DFT results

An O atom (bonded to 2 In and 1 Zn; 3.57 Å from the defect) at interstitial H (charge -1; as H on metal; nearest metals In at 1.8 Å, Ga at 3.0 Å, Ga at 3.0 Å, In at 3.0 Å and Zn at 3.1 Å) in a-InGaZnO₄ at a low density of 4.75 g/cm³ was studied in HSE06 on r²SCAN geometries (remark: such values missed their lab check; a learned potential made the glass; usually not the lowest form at this charge), where its ¹⁷O quadrupolar coupling constant C_Q equals 4.79 MHz.